formula	space group	case	functional	remark	result
cubic FeMn3Co4	Im-3m	-	PBEsol+SOC	-	density of states within about 0.2 eV of the Fermi level 0.740 states/eV per atom; largest spin moment on one atom 2.819 μB; largest orbital moment on one atom, in size 0.054 μB
tetragonal V2ScYO8	I-4	-	r2SCAN	-	bulk modulus 164 GPa
tetragonal MnRb2I5Br	I4mm	-	PBEsol+DMFT	-	computed band gap 0.37 eV
LiTiZnGa	Pmmm	on the lattice of MgTiZnGa	r2SCAN	-	density of states within about 0.2 eV of the Fermi level 0.548 states/eV per atom; mean Fermi velocity 3.992 10⁵ m/s; Drude plasma energy (mean over directions) 4.198 eV; resistivity times mean free path, ρλ (mean over directions) 13.78 10⁻¹⁶ Ω m²
WRu3Al2	P4/mmm	-	HISS	-	computed band gap 0.00 eV
CsHF2	R-3m	-	r2SCAN	-	static dielectric constant 5.9
orthorhombic W2HfTiN4	Pmm2	-	rSCAN	-	density of states within about 0.2 eV of the Fermi level 0.245 states/eV per atom; spin polarisation near the Fermi level -25.99 %; largest spin moment on one atom 0.211 μB
tetragonal TaCuAg2Te4	P-42m	-	r2SCAN+D3(BJ)-ATM	-	volume 30.0 Å³ per atom
orthorhombic Al3Mo3NbTa2Ti3	Cmm2	-	TPSS	doubtful: it includes the strain energy of another functional's geometry	formation energy -0.28 eV per atom
orthorhombic Co2LuLaSi2	Imma	-2.4% uniaxial strain along [100]	PET-OMat-S (machine-learned potential)	-	lowest optical phonon at the zone centre (negative if imaginary) 88.48 cm⁻¹
monoclinic Zr2IClBr4	Pm	-	rev-vdW-DF2	-	volume 31.7 Å³ per atom
orthorhombic Au3Sr2Si	Pmm2	-	PBEsol	-	lowest optical phonon at the zone centre (negative if imaginary) 54.54 cm⁻¹
monoclinic HgAg2SiSeTe3	Cm	-	LDA	doubtful: the gap is so narrow that the bands may be crossed or inverted	computed smallest direct gap 0.142 eV
orthorhombic AgPS	Pnma	-1.2% biaxial strain in the (001) plane	r2SCAN	-	lattice constant a 11.85 Å; lattice constant b 3.499 Å; lattice constant c 5.950 Å; density 4.601 g/cm³; mean distance to the nearest neighbour 2.182 Å; shortest distance from P to its first shell of neighbours 2.070 Å
GeTe2	I4/mmm	-	r2SCAN+rVV10	-	lowest optical phonon at the zone centre (negative if imaginary) -83.11 cm⁻¹
cubic ZrCa6Se8	Fm-3m	-	PET-OMat-S (machine-learned potential)	without LO-TO splitting	highest zone-center phonon 249 cm⁻¹
In3SbP2As2	Amm2	on the lattice of In3GaP2As2	r2SCAN	-	lowest optical phonon at the zone centre (negative if imaginary) -50.34 cm⁻¹
tetragonal Cu2BaO2	I4_1/amd	-	HSE06	-	computed smallest direct gap 2.675 eV
cubic RhLaTe	F-43m	-	r2SCAN	-	electron effective mass 0.37 electron masses
monoclinic In4SiGe3P4	Cm	-	PET-MAD-S 1.6 (machine-learned potential)	without LO-TO splitting	highest zone-center phonon 369 cm⁻¹
φ-In2Ag	I4/mcm	at 2 GPa	r2SCAN	-	lowest optical phonon at the zone centre (negative if imaginary) 48.54 cm⁻¹
hexagonal LuSeF	P-6m2	-	SOGGA	doubtful: it includes the strain energy of another functional's geometry	energy relative to the P4/nmm structure 19.88 meV/atom
trigonal In3PAsSb	P3m1	-	PBEsol	-	lowest optical phonon at the zone centre (negative if imaginary) 32.81 cm⁻¹; mean lattice thermal conductivity at 300 K 9.714 W/(m K); lattice thermal conductivity across the c axis at 300 K 10.43 W/(m K); lattice thermal conductivity along the c axis at 300 K 8.291 W/(m K); mean lattice thermal conductivity at 300 K with a single isotope of each element 9.741 W/(m K)
B3 BeTe	-	-	PBEsol	-	mean lattice thermal conductivity at 300 K 85.64 W/(m K); mean lattice thermal conductivity at 300 K with a single isotope of each element 178.6 W/(m K)